DFT results

crystal  symmetry  case  method  remark  result
pristine Ru(0001)  -  C atom (in CO; bonded to O, and to 3 Ru of the surface) of reacted RuCpEt(CO)2 (split into C8H10ORu (on Ru) and CO (on Ru)), 0.99 nm⁻² coverage  RPBE ΔSCF on r2SCAN+rVV10 geometries  its lab check passed, but had no case like this; other products may be lower  C 1s core-level binding energy relative to E<sub>F</sub> (calibrated against one experimental peak) 284.91 eV
bare Pt(111) surface  -  reaction HfCl4 → HfCl3* + Cl* at a full inhibitor layer of bis(dimethylamino)dimethylsilane (bound by SiMe2(NMe2)2 → SiC6H17N2* + ½ H2; 1.2 per nm²), cell footprint 1.67 nm², gas pressure set to 10 Pa  transition-state theory on rev-vdW-DF2//r2SCAN+rVV10  not checked against measurements; the product can fall back, so it assumes a further step that takes 1 s; with estimated vibrations  log10(r<sub>net</sub> / s⁻¹) per site at 150 °C, competing reactions neglected -3.4; log10(r<sub>net</sub> / s⁻¹) per site at 250 °C, competing reactions neglected -2.6; log10(r<sub>net</sub> / s⁻¹) per site at 350 °C, competing reactions neglected -2.0
SiH<sub>4</sub> on C-type (bixbyite) Y<sub>2</sub>O<sub>3</sub>(111) after fluorination to 3.1 bridging F per square nanometre  -  coverage 0.52 × 10¹⁴ cm⁻², molecular state  HSE06-D3//r2SCAN+rVV10  not checked against measurements  binding energy to the surface (negative if bound) -0.79 eV
LaOsGe<sub>3</sub>  I4mm  DFT-r2SCAN optimised crystal structure  HSE06  -  ballistic conductance per unit area across the (001) plane 0.452 ×10¹⁵ S/m²; ballistic conductance per unit area across the (100) plane 0.307 ×10¹⁵ S/m²; ballistic conductance per unit area across the (110) plane 0.296 ×10¹⁵ S/m²; ballistic conductance per unit area across the (101) plane 0.345 ×10¹⁵ S/m²; ballistic conductance per unit area across the (111) plane 0.318 ×10¹⁵ S/m²
substitutional N on the O site in amorphous In-Zn-O (In:Zn = 2:1)  -  at the oxygen position bound to indium at 2.11, 2.14 and 2.16 Å and to zinc at 2.39 Å before defect formation  HSE06 (relaxed in HSE06)  a learned potential made the glass; not checked against measurements, and a related check on crystals missed; one site in one model  E<sub>c</sub> − ε(1+/0) 0.23 eV; E<sub>c</sub> − ε(0/1−) -0.09 eV; ε(1+/1−) − E<sub>v</sub> 1.94 eV; ε(1+/0) − E<sub>v</sub> 1.79 eV; ε(0/1−) − E<sub>v</sub> 2.10 eV
SiH<sub>2</sub>OH(ads) → SiH<sub>2</sub>(ads) + OH(ads) on Mo<sub>3</sub>Si(110) with Si termination  -  -  harmonic transition-state theory on r2SCAN+rVV10//rev-vdW-DF2  the same calculation in rev-vdW-DF2 missed its lab check on barriers  log₁₀ of the forward rate constant k<sub>f</sub> (s⁻¹) at 200 °C 8.6; log₁₀ of the forward rate constant k<sub>f</sub> (s⁻¹) at 300 °C 9.3; log₁₀ of the forward rate constant k<sub>f</sub> (s⁻¹) at 400 °C 9.7; log10 of the backward rate constant in site⁻¹ s⁻¹ at 300 °C and unit coverages 11.0
amorphous In-Ga-Zn oxide (In:Ga:Zn = 1:2:1)  -  O atom (bonded to 4 In; 3.60 Å from the defect) at interstitial H (charge +1; as a hydroxyl; nearest metals Ga at 2.4 Å, Zn at 2.7 Å, In at 2.7 Å, Ga at 2.8 Å and In at 3.0 Å)  r2SCAN  not checked against measurements; a learned potential made the glass; without the cell's charged background, about 0.2 eV higher per unit of positive charge; with the core hole its sign may differ  O 1s binding energy shift in the initial-state approximation, relative to the O mean in the pristine film -0.04 eV; initial-state ΔBE(O 1s) vs. the same atom without the defect 0.06 eV
organosilicate glass (SiCOH) with CH2 as a quarter of its bridges (modelled as Si32C16O48H32)  -  reaction Si-O + HBr → Si-Br + H-O of one molecule with one Si-O bond, at one 1.63 Å bond picked for a low transition state, with the attacked Si bonded to 3 O and 1 C, and the leaving O to 2 Si at an angle of 130° to the bond, before the molecule comes  r2SCAN+rVV10  the glass is a bond-switching model  Bader charge on the attacked Si atom 3.15 e; Bader effective charge of the departing O atom -1.63 e
Ta(NH<sub>3</sub>)Br<sub>2</sub>* → Ta(NH<sub>2</sub>)Br<sub>2</sub>* + H* on the N-terminated ε-TaN(10-11) surface  -  -  r2SCAN+rVV10//rev-vdW-DF2  this method puts whole depositions too far uphill  energy of reaction with all species adsorbed separately -1.41 eV
CH3F adsorbed on bare TiN(100)  -  coverage 0.86 per nm², intact  r2SCAN+rVV10  the program warned about an electronic state  Q<sub>Bader</sub>(adsorbate), net -0.03 e; adsorption-induced work function change -0.45 eV
CH<sub>3</sub>NH(ads) → CH<sub>3</sub>(ads) + NH(ads) on NiSi<sub>2</sub>(111) with Si termination  -  -  RPBE//rev-vdW-DF2  -  transition-state energy relative to the adsorbed reactant 2.69 eV
amorphous SiO2 with 4.1 OH per nm²  -  reaction O-H* + Ru(tmm)(CO)3 → O-Ru(CO)3(tmm·H)* (Ru(tmm)(CO)3 = tricarbonyl(trimethylenemethane)ruthenium) at a full inhibitor layer of trimethoxy(phenyl)silane (bound by SiPh(OMe)3 + H* → SiC8H11O2* + CH4O; 2.1 per nm²), less one molecule per cell,, 1.45 nm² cell, gas at 10 Pa  transition-state theory on HSE06-D3(BJ)//r2SCAN+rVV10  not checked against measurements; from a constrained structure, not a true saddle; one patch of a glass that a learned potential made; the product can fall back, so it assumes a further step that takes 1 s; the reference layer relaxed to a lower form; the slab has a lower form; with estimated vibrations  log10(r<sub>net</sub> / s⁻¹) per site at 150 °C, competing reactions neglected -12.1; log10(r<sub>net</sub> / s⁻¹) per site at 250 °C, competing reactions neglected -10.4; log10(r<sub>net</sub> / s⁻¹) per site at 350 °C, competing reactions neglected -10.7
amorphous Ga-Zn oxide (Ga:Zn = 1:1)  -  O atom (bonded to 3 Ga; 2.78 Å from the defect) at interstitial H (charge -1; as a hydroxyl; nearest metals Ga at 2.4 Å, Ga at 2.5 Å, Zn at 2.5 Å, Ga at 2.7 Å and Ga at 2.9 Å)  r2SCAN  not checked against measurements; a learned potential made the glass; metals trap two of the electrons, and in HSE06 such forms are almost never as stable as charge +1; includes a lasting rearrangement of the glass; without the cell's charged background, about 0.2 eV higher per unit of positive charge; with the core hole its sign may differ  O 1s binding energy shift in the initial-state approximation, relative to the O mean in the pristine film -0.27 eV; initial-state ΔBE(O 1s) vs. the same atom without the defect 0.18 eV
V_O defect in the interface region of a-HfO<sub>2</sub> on a-In<sub>2</sub>O<sub>3</sub>  -  1.6 Å into the amorphous In2O3 from interface 2, total charge 0, reaction: the O vacancy + H2 → 2 H on its cations  HSE06  one path at one site in one model; may include a change elsewhere in the stack; not checked against measurements  barrier height for the reverse reaction 0.87 eV
SiO adsorbed on Mo/Si-terminated tetragonal MoSi2(110)  -  -  detailed balance with unit sticking on r2SCAN+rVV10//rev-vdW-DF2  the same calculation in rev-vdW-DF2 missed its lab check on binding energies  log10 of the desorption rate constant in s⁻¹ at 200 °C -11.1; log10 of the desorption rate constant in s⁻¹ at 300 °C -6.3; log10 of the desorption rate constant in s⁻¹ at 400 °C -2.9
sapphire (Al<sub>2</sub>O<sub>3</sub>)  -  N interstitial, μ<sub>i</sub> = μ<sub>i</sub>(pure element) for every species  HSE06  a lower state may be missing; not checked against measurements  defect formation enthalpy with the Fermi energy at midgap 7.12 eV; stable charge state q at midgap E<sub>F</sub> -1 e; defect formation energy at the valence band maximum (q = +3) 0.11 eV; defect formation energy at the valence band maximum (q = 0) 7.33 eV; defect formation energy at the valence band maximum (q = -1) 11.17 eV
amorphous InGaZnO4 of low density (5.24 g/cm³)  -  O atom (neighbours Zn at 1.85 Å (which has 3 O), Ga at 1.90 Å (5 O), Ga at 1.95 Å (4 O); 3.53 Å from the defect) at an O vacancy (charge 0; the missing O was bonded to 1 In, 1 Ga and 1 Zn; nearest metals Ga at 1.5 Å, In at 1.9 Å, Zn at 3.0 Å, Zn at 3.4 Å and Zn at 3.7 Å)  r2SCAN ΔSCF  not checked against measurements; a learned potential made the glass  O 1s XPS binding energy shift vs. the mean over O atoms in the defect-free film 0.56 eV
single Mo impurity in OSG (SiCOH) with a CH3/Si ratio of 1  -  E<sub>F</sub> halfway between the valence and conduction band edges  r2SCAN  not checked against measurements; the glass is a bond-switching model; a higher charge may be more stable  preferred charge state 1 e
the reaction SiH3OCH(CH2N(CH3)2)(CH3)* → dmap* + SiH3* on Ni(111)  -  dmap: 1-dimethylamino-2-propoxide  r2SCAN+rVV10//rev-vdW-DF2  the same calculation in rev-vdW-DF2 missed its lab check; the path may rise further; it probably has a faster way to split; only an estimate, as no saddle converged; further bonds break past the saddle  transition-state energy relative to the adsorbed reactant 0.15 eV; apparent activation energy relative to the gas-phase reactant -0.74 eV
amorphous In-Ga-Zn oxide (In:Ga:Zn = 3:1:2)  -  Ga atom (bonded to 4 O; 3.38 Å from the defect) at an O vacancy holding one H (charge -1; as H on metal; the missing O was bonded to 2 In, 1 Ga and 1 Zn; nearest metals Zn at 1.9 Å, Ga at 2.0 Å, In at 2.1 Å, In at 2.4 Å and Ga at 3.4 Å)  r2SCAN  not checked against measurements; a learned potential made the glass; it may ionize in a larger cell; metals trap two of the electrons, and in HSE06 such forms are almost never as stable as charge +1; without the cell's charged background, about 0.2 eV higher per unit of positive charge; with the core hole its sign may differ  Ga 1s binding energy shift in the initial-state approximation, relative to the Ga mean in the pristine film 0.50 eV; initial-state ΔBE(Ga 1s) vs. the same atom without the defect 0.17 eV
SiOCH/Ru(11-20) interface with hcp Ru and a thin melt-quenched SiOCH layer  -  58×10¹⁸ atoms/m² layer, arithmetic mean of 2 samples, lateral supercell area 80 Å²  r2SCAN  not checked against measurements; a learned potential made the layer; some of the deposited atoms didn't stay  k∥-conserving fraction of electron reflection 0.49; fraction of electrons reflected into a different band 0.56
nitrogen interstitial at the Σ75 asymmetric grain boundary (3 -4 0)/(2 -11 10) in face-centered cubic copper, misorientation angle 52.2°  -  MLIP stability rank 64/90 (rank 1 most stable), solute coverage 1.04 atoms/nm²  r2SCAN  -  nearest-neighbour N–Cu spacing (minimum) 1.90 Å; nitrogen solute charge by Bader partitioning -1.25 e; Voronoi volume of the N solute 7.4 Å3
interstitial O atom in the vicinity of the a-HfO<sub>2</sub>/a-SiO<sub>2</sub> interface  -  2.2 Å into the amorphous SiO2 from interface 2, bonded to 1 O + 1 Si at charge 0, bonded to 1 Hf + 1 Si at charge -2  HSE06  one site in one model  total spin magnetisation in charge state 0 0.00 Bohr magnetons; O–O bond length, the shortest bond of the O atom, in charge state 0 1.451 Å; IAO charge of the O atom, charge state 0 -0.46 e
gas-phase dissociative ionization e⁻ + CrCp → Cr⁺ + Cp + 2 e⁻  -  -  PBE0-D3(BJ)//ωB97X-D3(BJ)  not checked against measurements  thermodynamic threshold (T = 0 K) 9.33 eV
beta-Ga<sub>2</sub>O<sub>3</sub>  C2/m  Cu-on-Ga substitution, charge -1, spin 1/2, on the Ga site with 6 O at a mean 2.00 Å, about C1 symmetry, nucleus: Cu with 6 O at 1.95 to 2.25 Å, part of the defect and with the most spin  r2SCAN on HSE06 geometries  not checked against measurements  C<sub>Q</sub>(⁶³Cu) -125 MHz
bare W(110)  -  reaction HfCp(NMe2)3 → C11H22HfN3* + H* (by C-H scission; HfCp(NMe2)3 = (cyclopentadienyl)tris(dimethylamido)hafnium) at a full inhibitor layer of ethanol (bound by EtOH → C2H5O* + ½ H2; 6.7 per nm²), 1.48 nm² cell, gas at 10 Pa  transition-state theory on optB88-vdW//r2SCAN+rVV10  not checked against measurements; a product has no bond to the surface, and might desorb; an unconfirmed saddle; assumes that the H is carried off; with estimated vibrations  log10(r<sub>net</sub> / s⁻¹) per site at 150 °C, competing reactions neglected -24.4; log10(r<sub>net</sub> / s⁻¹) per site at 250 °C, competing reactions neglected -21.1; log10(r<sub>net</sub> / s⁻¹) per site at 350 °C, competing reactions neglected -18.8
aqueous reaction H2O + Ga(OH)2(OGa(OH)2(H2O))(H2O) → Ga(OH)3(H2O) + Ga(OH)3(H2O)  -  pure water as a continuum only, non-dissociated solutes at 1 mol/L  ωB97M-V/C-PCM//B3LYP-D4  checked against only a few measurements  Gibbs free energy of reaction at 25 °C 45.7 kJ/mol
oxygen at the coincidence-lattice interface between Mo(110) and bcc Ta(110)  -  1 solute per 0.63 nm², 9:8 surface unit cell match, twist angle 19.5°, Ta strain 1.1% and 1.1%  RPBE  the same calculation in r2SCAN missed its lab check; an idealized interface, with no sites tried inside the Ta; an atom of the conductor has entered the other material  change in Griffith work of interfacial separation per solute atom (Rice-Wang, negative if embrittling), solute on the molybdenum fracture surface -1.75 eV
carbon interstitial at the Σ75 asymmetric grain boundary (3 -4 0)/(2 -11 10) in face-centered cubic rhodium, misorientation angle 52.2°  -  MLIP stability rank 73/141 (rank 1 most stable), solute coverage 0.92 atoms/nm²  PBEsol + Landauer transport  the same calculation in r2SCAN missed its lab check on pure metals' clean boundaries  Δγ<sub>GB</sub> (specific resistance change from the clean GB) 0.012 fΩ m²; resistance–area product (RA) 0.435 fΩ m²; mean reflection coefficient for electrons arriving from the (3 -4 0) grain 50.5 %; mean reflection coefficient for electrons arriving from the (2 -11 10) grain 49.9 %; area-normalised Landauer conductance, G/A 1.153 ×10¹⁵ S/m²
O_i in a-In-Ga-Zn-O (In:Ga:Zn = 3:1:1)  -  at a site where it rests at charge 0 as a peroxide ion, with O bonded to Zn at 2.00 Å, In at 2.19 Å, In at 2.21 Å, and O bonded to In at 2.33 Å, In at 2.42 Å, Zn at 2.50 Å, In at 2.55 Å  HSE06  a learned potential made the glass; not checked against measurements, and a related check on crystals missed; a single hole may be bound too weakly; one site in one model  E<sub>c</sub> − ε(0/1−) 0.58 eV; E<sub>c</sub> − ε(1−/2−) 0.87 eV; ε(0/1−) − E<sub>v</sub> 1.54 eV; ε(1−/2−) − E<sub>v</sub> 1.25 eV
an isolated pair of neutral F and Hf atoms  -  lowest electronic state found, relative to the separate atoms  scalar-relativistic ωB97M-V  not checked against measurements  interaction energy ΔE<sub>int</sub> at 0.5 Å 940.7 eV; interaction energy ΔE<sub>int</sub> at 0.6 Å 511.2 eV; interaction energy ΔE<sub>int</sub> at 0.7 Å 283.5 eV
monoclinic HfO<sub>2</sub>  P2<sub>1</sub>/c  N–Sn defect pair (N<sub>i</sub>–Sn<sub>Hf</sub>), charge -3, on the O site with 3 Hf at 2.04 to 2.14 Å, atom: N with 3 Hf at 2.12 to 2.24 Å, 1 Sn at 2.14 Å and 5 O at 2.45 to 2.74 Å, part of the defect  HSE06 ΔSCF on r2SCAN geometries  such values missed their lab check  N 1s core-level binding energy shift relative to substitutional N on the O site in charge state -1 -0.63 eV